Simulation summary

Task: estimate the PET-OMat-S (machine-learned potential) result for InGa$_{6}$P$_{4}$As$_{3}$ in R3m, rhombohedral.
Answer: E$_{f}$ -0.34 eV/atom

Q: What does r2SCAN+D3(BJ) give for TeAsI in C2/m?
A: The mean atomic volume is 32.0 Å3/atom.

Q: What does SevenNet-l3i5 (machine-learned potential) give for ZrTiIr4Cu2 in P4/mmm (at 4 GPa) (remark: doubtful: it relaxed to a cell whose proportions differ from the given one's by over 8%)?
A: The mean atomic volume is 14.7 Å3/atom.

Q: What does SCAN give for Hf$_{3}$Pd in Pm$\bar{3}$n, cubic?
A: The density of electronic states g(E) within roughly 0.2 eV on either side of the Fermi level is 1.112 states/eV per atom.

Task: estimate the LAK result for Mg$_{4}$Pd$_{3}$Cu in R$\bar{3}$m, rhombohedral (remark: doubtful: it includes the strain energy of another functional's geometry).
Answer: E$_{f}$ -0.49 eV/atom

Task: estimate the r2SCAN+rVV10 result for Ru$_{4}$Pd$_{4}$Ni in I4/mmm, tetragonal (+3% strain along the [001] axis, no transverse cell relaxation).
Answer: density of electronic states g(E) within roughly 0.2 eV on either side of the Fermi level 1.497 states/eV per atom

Q: What does DFT-PBEsol give for Cd3Be2Se4Te in R3m?
A: The elastic constant C$_{44}$ is 16.60 GPa, the Voigt-Reuss-Hill Poisson ratio ν$_{VRH}$ is 0.346, the polycrystalline longitudinal sound velocity is 3.809 km s⁻¹, the polycrystalline shear wave velocity is 1.846 km s⁻¹ and the Debye temperature Θ$_{D}$ from the average sound velocity is 212.5 K.

Task: estimate the DFT-PBEsol result for Hg$_{3}$AsI$_{3}$ in Pm, monoclinic (remark: doubtful: the gap is so narrow that the bands may be inverted).
Answer: directionally averaged hole effective mass (harmonic mean) 0.065 m0

Task: estimate the DFT-r2SCAN result for Rb2SnSe2O8 in R-3m.
Answer: elastic constant C$_{13}$ 25.91 GPa, elastic constant C$_{33}$ 79.32 GPa, elastic constant C$_{44}$ 20.69 GPa, Voigt-Reuss-Hill Poisson ratio ν$_{VRH}$ 0.291, polycrystalline longitudinal sound velocity 3.971 km s⁻¹ and polycrystalline shear wave velocity 2.155 km s⁻¹

Task: estimate the DFT-r2SCAN result for In$_{3}$Ga$_{2}$NSb$_{4}$ in Imm2, orthorhombic.
Answer: mass per unit volume 5.854 g/cm3, mean nearest-neighbour distance 2.584 Å, unit cell dimension a 4.257 Å, b-axis lattice constant 4.320 Å, c 30.38 Å and ⟨d⟩ from the N site to its 4 NNs 2.305 Å

Task: estimate the DFT-PBEsol result for Fe$_{3}$PtNi$_{4}$ in C2/m, monoclinic.
Answer: bulk modulus 220 GPa

Task: estimate the DFT (LDA) result for BiInF$_{6}$ in R$\bar{3}$, rhombohedral.
Answer: Debye temperature Θ$_{D}$ from the average sound velocity 202.7 K